DFT results

According to DFT (PBEsol), zircon-type bismuth vanadate (110) (5.2 Å thin film) has a mean NN distance of 1.798 Å, a height difference between the highest and lowest nuclei in the film of 4.468 Å and a minimum atomic pair distance r_min of 1.656 Å.

At the DFT (r2SCAN) level, CoMo2S4 (001) [No. 12] (16.1 Å thin film) shows a density of states N(E) averaged over approximately E_F ± 0.2 eV of 0.541 states/eV per atom.

At the PBE+D3(BJ) level, a sheet of HfZrS4 [C2/m] (2 layers) shows a cleavage energy of 0.42 J m-2.

According to DFT (PBEsol), the (11-20) surface of CdCuSe2 [R3m] (4.0 Å film) has a mean NN distance of 2.350 Å, a height difference between the highest and lowest nuclei in the film of 2.949 Å and a minimum atomic pair distance r_min of 2.270 Å.